First-principles data

According to PBEsol, N-doped Pca2₁ HfO2 with N substituting on 3.12% of the anion sublattice and compensating O vacancies on 1.56% of O sites ((001) film at -2% biaxial strain, Hf32O61N2 cell, uniform polarization reversal through the tetragonal structure) (remark: the same calculation in r2SCAN+rVV10 missed its lab check; real films switch at far lower fields) has an intrinsic switching field from the maximum slope of the energy path, forward of 16.3 MV/cm and an intrinsic coercive field from the maximum slope of the switching path, backward of 13.2 MV/cm. According to RPBE//r2SCAN+rVV10, the etch step (*O)3SiF + HCl(g) + NH3(g) → (*O)2SiClF + *OH + NH3(g) (HCl breaking the Si-O back bond, with NH3 as the proton's relay) on hydroxylated (101) face of α-cristobalite (SiO2) bearing 4.9 Q³ silanols per nm² (1.63 nm² cell) (remark: r2SCAN+rVV10 missed its lab check on barriers; a higher saddle may lie on the way; a proton is already shared or passed in the adsorbed state; the saddle covers only a later part of the step) has an Ea (from the adsorbed state) of 2.21 eV. According to LAK on r2SCAN geometries, an O atom (bonded to 3 In and 1 Ga; to 2 In and 1 Ga without the defect; 3.69 Å from the defect) at interstitial H (charge +1; as a hydroxyl; nearest metals In at 2.3 Å, Ga at 2.4 Å, Ga at 2.7 Å, In at 3.0 Å and In at 3.2 Å) in a-InGaO (In:Ga = 2:1) (remark: such values missed their lab check; a learned potential made the glass) has a ¹⁷O C_Q of 3.78 MHz. According to rev-vdW-DF2, an adlayer of dmap on Al/Cu-terminated η2-CuAl(001) (axes b < c < a) (1.48 nm² cell, dmap: 1-dimethylamino-2-propoxide) (remark: not checked against measurements; lies above a mixture of thinner and denser layers in rev-vdW-DF2) has an average formation energy per adsorbate at a coverage of 3.4 nm⁻², relative to gas-phase CH4, H2O, NH3 and H2 of 2.91 eV. According to r2SCAN, cubic Mo3Si (Pm-3n, No. 223) (Cr3Si-type structure, in tension along [100], other stresses relaxed) (remark: past the first instability in r2SCAN) has a deformation energy ΔE at 20% strain in tension of 444.7 meV per atom, a deformation energy ΔE at 22.5% strain in tension of 526.0 meV per atom, a deformation energy ΔE at 25% strain in tension of 608.2 meV per atom, a deformation energy ΔE at 27.5% strain in tension of 690.6 meV per atom, a deformation energy ΔE at 30% strain in tension of 772.8 meV per atom and a deformation energy ΔE at 32.5% strain in tension of 854.7 meV per atom. At the r2SCAN+rVV10 on rev-vdW-DF2 geometries level, an ordered monolayer of the alcohol C12H26O (R-OH → RO* + H*, R = dodecyl, H* on a surface anion) on bare AlN(10-10) (remark: this kind of calculation missed its lab check) shows a coverage Γ of lowest E per molecule (tested at 2.59, 3.24 and 4.32) of 4.32 molecules/nm². According to HSE06, an Ir-for-Zr substitution (Ir_Zr) in monoclinic ZrO2 (charge -2, spin 1/2, about C1 symmetry, nucleus: Zr with 7 O at 2.06 to 2.29 Å and 1 Ir at 2.83 Å, 2.83 Å from the atom with the most spin) (remark: hardly checked against measurements for such a metal; this charge is never the stable one; the isotropic part is numerically unsure by about 3 MHz; the isotropic part lacks core polarization) has a smallest-magnitude principal value of the ⁹¹Zr hyperfine tensor of 1.99 MHz, a zirconium-91 principal hyperfine coupling (intermediate in magnitude) of 2.46 MHz and a largest-magnitude principal value of the ⁹¹Zr hyperfine tensor of 3.60 MHz. At the HSE06 level, a pair made of a Sr-for-Hf substitution and a Ta-for-Hf substitution (Sr_Hf–Ta_Hf) in HfZrO4 (Pc, No. 7) (polar orthorhombic phase, Hf and Zr in alternate (001) planes, charge -2, spin 1/2, about C1 symmetry, nucleus: Sr with 8 O at 2.26 to 3.08 Å, part of the defect, 3.52 Å from the atom with the most spin) (remark: the isotropic part lacks core polarization) shows a ⁸⁷Sr Fermi contact constant a of 0.19 MHz and an axial part (A∥ − A_iso)/2 of the ⁸⁷Sr hyperfine interaction of -0.06 MHz. At the ωB97M-V/SMD//B3LYP-D4 level, the aqueous cleavage of the Si-N bond of Si(OH)F2-NHSiH3 (a cluster model of silicon nitride) by HO2⁻ (keeping its O-O bond) (3 further explicit waters, etchant at 1 mol/L, associative path) (remark: this method missed its lab check; a deeper minimum may come first, from which it would be higher; ωB97M-V's Si-N barriers are far below those from measured etch rates) shows a largest free energy barrier at 25 °C measured from the reactants or any preceding minimum of 46.0 kJ/mol and a log₁₀(k_TST/s⁻¹) per bond (25 °C, [etchant] = 1 M) of 4.7. At the binary-encounter-Bethe (BEB) theory on G0W0 levels//ωB97X-D3(BJ) level, gaseous SbMe2(tBu) (name: (tert-butyl)dimethylantimony) (remark: not checked against measurements) shows a rate coefficient for ionization by electron impact (Maxwell–Boltzmann distribution, k_BT_e = 2 eV) of 9.2e-16 m³/s, a rate coefficient for ionization by electron impact (Maxwell–Boltzmann distribution, k_BT_e = 3 eV) of 6.3e-15 m³/s, a rate coefficient for ionization by electron impact (Maxwell–Boltzmann distribution, k_BT_e = 5 eV) of 3.7e-14 m³/s and a rate coefficient for ionization by electron impact (Maxwell–Boltzmann distribution, k_BT_e = 10 eV) of 1.8e-13 m³/s. According to r2SCAN+rVV10, the band of the rock of CH3 bonded to C (mixed with the twist of CH2 bonded to C and Zn; the lower in wavenumber of 2 such; 2 modes per cell) at the reacting site after the step O-H* + ZnEt2 → O-ZnEt* + C2H6 on hydroxylated monoclinic HfO2(-111) slab carrying 2.3 bridging and 2.3 terminal OH groups per square nanometer (1.3 nm² cell) (remark: the product may have lower forms) has a contribution of the assigned motion to the band of 52 %. According to HSE06-D3//r2SCAN+rVV10, hexafluoroacetylacetone (enol) adsorbed on Si(111), with one Cl on each top Si atom (coverage 0.87 per nm², intact) (remark: not checked against measurements) has an adsorption energy (negative if bound) of -0.36 eV. According to PBEsol on rescaled r2SCAN geometries, a suspended (110)-oriented film, 4.03 nm in thickness, of cubic OsAl (Pm-3m, No. 221) (19 atomic layers, 300 K, current along [001]) (remark: not checked against measurements) has a conductance per unit width in the ballistic limit of 61.2 G₀/nm, a ballistic conductance per unit cross-sectional area of 1.18 ×10¹⁵ S/m², a specific ballistic conductance (G/A) divided by its bulk value of 0.931 and a conductivity relative to bulk at the same constant relaxation time of 0.797. According to rev-vdW-DF2, adsorbed atomic H on Si-terminated CoSi2(111) precovered with 5.4 × 10¹⁴ Co atoms/cm² (1.12 nm² cell) (remark: this method missed its lab check on clean surfaces) has a H2(g)-referenced formation energy of -0.25 eV and a change in adsorbate binding energy from the clean surface (positive = weakened, negative = strengthened) of 0.10 eV. At the r2SCAN+rVV10 level, the reaction Zn(C2H5)2(g) → ZnC2H5* + C2H5* (dissociative adsorption) at the two atoms of one dimer (bare As and bare As) on clean GaAs(001) beta2(2x4) (the dimer is a top one, 2.55 nm² cell) shows a Zn–As distance for the bond formed in the reaction, in the product of 2.41 Å and a C–As distance for the bond formed in the reaction, in the product of 1.99 Å. According to optB88-vdW on rev-vdW-DF2 geometries, an ordered monolayer of the thiol C6H6S (R-SH → RS* + ½ H2, R = phenyl) on pristine Al(111) (4.84 molecules per nm², 2 per cell) (remark: not checked against measurements; a thicker slab binds a little more weakly) has a ΔE_rxn per molecule (vs uncoated surface + gas, negative if favourable) of -1.45 eV.